Task: estimate the r2SCAN result for AlScCdSe3Te (space group P1, triclinic).
Answer: ΔH_f -1.07 eV per atom

Task: estimate the RPA@r2SCAN result for AlInPAs (space group P3m1, trigonal).
Answer: ΔH_f -0.50 eV per atom

Q: What does PBEsol give for IrKSe2 (space group R3m, rhombohedral)?
A: The ΔH_f is -0.63 eV per atom.

Task: estimate the PBEsol result for InGa4As4P (space group Imm2).
Answer: ΔH_f -0.29 eV per atom

Q: What does HSE06 give for Pt2AgGa (space group P4/mmm) (remark: doubtful: it includes the strain energy of another functional's geometry)?
A: The ΔH_f is -0.53 eV per atom.

Q: What does HSE06 give for MoSi2-type Ni2Ta?
A: The ΔH_f is -0.32 eV per atom.

Task: estimate the PBEsol result for Y3ZnAlIn (space group I4/mmm).
Answer: ΔH_f -0.45 eV per atom

Task: estimate the PBEsol result for InTaO2 (space group R-3m, rhombohedral).
Answer: ΔH_f -1.73 eV per atom

Task: estimate the RPA@r2SCAN result for AlLiS2 (space group P63/mmc, hexagonal).
Answer: ΔH_f -1.37 eV per atom

Task: estimate the HSE06 result for Au2ZnSiSe2S2 (space group C2) (remark: doubtful: it relaxed to a cell whose proportions differ from the given one's by over 8%).
Answer: ΔH_f -0.40 eV per atom

Q: What does HSE06 give for Zn5STe4 (space group R3m, rhombohedral)?
A: The ΔH_f is -0.64 eV per atom.

Task: estimate the PET-OMAD-S (machine-learned potential) result for Pd3PtNb2 (space group Pmm2, orthorhombic).
Answer: ΔH_f -0.54 eV per atom

Task: estimate the vdW-DF2 result for Ga3ZnTa2 (space group R-3m, rhombohedral).
Answer: ΔH_f 0.19 eV per atom

Q: What does r2SCAN give for Ca2Ag5AuGa4 (space group Immm)?
A: The ΔH_f is -0.30 eV per atom.

Q: What does r2SCAN+D3(BJ)+SOC give for Ga5InN6 (space group P3m1, trigonal)?
A: The ΔH_f is -0.55 eV per atom.

Q: What does SevenNet-l3i5 (machine-learned potential) give for NiRb2Br5 (space group I4mm, tetragonal)?
A: The ΔH_f is -1.09 eV per atom.

Task: estimate the optB88-vdW result for AlBiS2 (space group C2/c) (remark: doubtful: it includes the strain energy of another functional's geometry).
Answer: ΔH_f -0.96 eV per atom

Q: What does LDA give for Ga2MgSe2Te2 (space group P1, triclinic)?
A: The ΔH_f is -0.59 eV per atom.

Task: estimate the r2SCAN result for Al3Ag2La (space group P6/mmm, hexagonal).
Answer: ΔH_f -0.42 eV per atom

Q: What does vdW-DF2 give for MgLiNaTe2 (space group P3m1, trigonal)?
A: The ΔH_f is -1.09 eV per atom.

Task: estimate the PET-OMAD-S (machine-learned potential) result for NbTiCN (space group R-3m, rhombohedral).
Answer: ΔH_f -1.22 eV per atom

Task: estimate the PBEsol result for MgCoSb (space group F-43m, cubic).
Answer: ΔH_f -0.19 eV per atom

Q: What does r2SCAN give for Tl2ZrBr6 (space group R-3) (remark: doubtful: it includes the strain energy of another functional's geometry)?
A: The ΔH_f is -1.51 eV per atom.

Q: What does PBEsol give for Ti4C5 (space group I4/m)?
A: The ΔH_f is -0.05 eV per atom.